First-principles data

single missing O atom in a stack of monoclinic HfO2(010) between two TiN(001) electrodes with 3.7 further O atoms per nm² (7.0 Å from the electrode's outer plane at interface 1, in the monoclinic HfO2, at a site bonded to 4 Hf, 9.4×10¹³ per cm²) was studied in DFT (r2SCAN) (remark: one site in one model), where its q at E_F of the electrode equals 2 e, its Bader charge transfer from defect to electrode, in electrons gained by the electrode equals 1.09 and its d_min(Hf–Hf) across the vacancy equals 3.61 Å.